Calculated properties

Au<sub>4</sub>N<sub>3</sub>Br<sub>3</sub> (C2, #5)
functional: optB88-vdW
remark: doubtful
electronic density of states near the Fermi level (within about 0.2 eV): 0.207 states/eV per atom

NiMo2 (Fm-3m)
functional: PBE
electronic density of states near the Fermi level (within about 0.2 eV): 1.299 states/eV per atom
Fermi-surface average of v<sub>F</sub>: 3.495 10⁵ m/s

CuHg<sub>3</sub>S<sub>4</sub> (copper mercury sulfide) (Pmm2, #25), +2% biaxial strain in the (010) plane, other dimensions held
functional: PBE
electronic density of states near the Fermi level (within about 0.2 eV): 0.433 states/eV per atom

CoNiGe<sub>2</sub> (cobalt nickel germanide) (Pmc2<sub>1</sub>, #26), +2% biaxial strain in the (100) plane, other dimensions held
functional: r²SCAN
electronic density of states near the Fermi level (within about 0.2 eV): 0.324 states/eV per atom
strain energy: 11.33 meV/atom
⟨σ<sub>∥</sub>⟩ (tension positive): 6.537 GPa

AuBe intermetallic (Pm-3m, #221)
functional: PBE
electronic density of states near the Fermi level (within about 0.2 eV): 0.234 states/eV per atom
Fermi-surface average of v<sub>F</sub>: 13.31 10⁵ m/s
relative energy vs. the P213 polymorph: -13.86 meV/atom

Ni<sub>2</sub>AlFe intermetallic (P4/mmm, #123), +3% uniaxial strain along [001]
functional: PBE
electronic density of states near the Fermi level (within about 0.2 eV): 0.754 states/eV per atom
Fermi-surface average of v<sub>F</sub>: 3.238 10⁵ m/s
degree of spin polarisation around E<sub>F</sub>: -50.28 %
highest spin magnetic moment among all atomic sites: 2.762 μ_B
strain energy: 1.962 meV/atom
applied uniaxial stress (σ > 0 for tension): 2.013 GPa

V<sub>6</sub>SiAs (Pm-3, #200), -1% uniaxial strain along [001]
functional: r²SCAN
electronic density of states near the Fermi level (within about 0.2 eV): 0.955 states/eV per atom
strain energy: 1.059 meV/atom
applied uniaxial stress (σ > 0 for tension): -2.816 GPa

Bi2RuCoO6 (P4/mmm)
functional: PBE
electronic density of states near the Fermi level (within about 0.2 eV): 0.688 states/eV per atom
degree of spin polarisation around E<sub>F</sub>: -45.56 %
highest spin magnetic moment among all atomic sites: 2.018 μ_B

ZnAuScO<sub>4</sub> (zinc gold scandium oxide) (R3m, #160)
functional: PBE
electronic density of states near the Fermi level (within about 0.2 eV): 0.257 states/eV per atom

Bi<sub>4</sub>As (bismuth arsenide) (I4/mmm, #139)
functional: AM05
electronic density of states near the Fermi level (within about 0.2 eV): 0.631 states/eV per atom

CeLaCo<sub>2</sub>Si<sub>2</sub> (cerium lanthanum cobalt silicide) (P4mm, #99), +1% biaxial strain in the (001) plane
functional: PBE
remark: doubtful
electronic density of states near the Fermi level (within about 0.2 eV): 1.336 states/eV per atom
degree of spin polarisation around E<sub>F</sub>: 72.56 %

Mg7Ta (Fm-3m)
functional: r²SCAN
remark: doubtful
electronic density of states near the Fermi level (within about 0.2 eV): 0.335 states/eV per atom

AuCuSnBi intermetallic (P3m1, #156)
functional: r²SCAN
electronic density of states near the Fermi level (within about 0.2 eV): 0.424 states/eV per atom

zinc-blende iron mononitride, +1% biaxial strain in the (001) plane
functional: LDA
electronic density of states near the Fermi level (within about 0.2 eV): 0.642 states/eV per atom
Fermi-surface average of v<sub>F</sub>: 3.708 10⁵ m/s
strain energy: 1.337 meV/atom
⟨σ<sub>∥</sub>⟩ (tension positive): 2.434 GPa

D023-ZrGa<sub>3</sub>
functional: r²SCAN
electronic density of states near the Fermi level (within about 0.2 eV): 0.218 states/eV per atom

Sr<sub>2</sub>Cu<sub>2</sub>SiGe (Pmm2, #25), +2% biaxial strain in the (001) plane
functional: PBE
electronic density of states near the Fermi level (within about 0.2 eV): 0.504 states/eV per atom

LiYInP<sub>2</sub> (lithium yttrium indium phosphide) (Pmmm, #47)
functional: PBEsol+SOC
remark: doubtful: the k-mesh, or the interpolation on it, may be too coarse
electronic density of states near the Fermi level (within about 0.2 eV): 0.311 states/eV per atom

W<sub>4</sub>Mo<sub>3</sub> intermetallic (Fmmm, #69), +0.5% biaxial strain in the (001) plane
functional: PBEsol
electronic density of states near the Fermi level (within about 0.2 eV): 0.533 states/eV per atom
strain energy: 1.144 meV/atom
⟨σ<sub>∥</sub>⟩ (tension positive): 2.577 GPa

Ti3Mn3Sn2 (P-6m2), +0.5% uniaxial strain along [0001]
functional: PBE
remark: doubtful
electronic density of states near the Fermi level (within about 0.2 eV): 1.210 states/eV per atom
degree of spin polarisation around E<sub>F</sub>: -25.33 %
highest spin magnetic moment among all atomic sites: 2.757 μ_B
strain energy: 0.255 meV/atom
applied uniaxial stress (σ > 0 for tension): 0.648 GPa

BSb3As4 (Amm2)
functional: LAK
electronic density of states near the Fermi level (within about 0.2 eV): 0.288 states/eV per atom

ZrTaTi2Si4 (Pmm2), at 12 GPa
functional: revTPSS
electronic density of states near the Fermi level (within about 0.2 eV): 0.486 states/eV per atom

CuAu<sub>3</sub> intermetallic (Pm-3m, #221)
functional: PBE
remark: doubtful
electronic density of states near the Fermi level (within about 0.2 eV): 0.332 states/eV per atom
Fermi-surface average of v<sub>F</sub>: 9.078 10⁵ m/s

PtAu intermetallic (R-3m, #166)
functional: LDA
electronic density of states near the Fermi level (within about 0.2 eV): 0.579 states/eV per atom
Fermi-surface average of v<sub>F</sub>: 6.514 10⁵ m/s

Ta<sub>2</sub>Nb<sub>3</sub>N<sub>5</sub> (tantalum niobium nitride) (P-6m2, #187), -0.75% biaxial strain in the (0001) plane
functional: r²SCAN
remark: doubtful
electronic density of states near the Fermi level (within about 0.2 eV): 0.040 states/eV per atom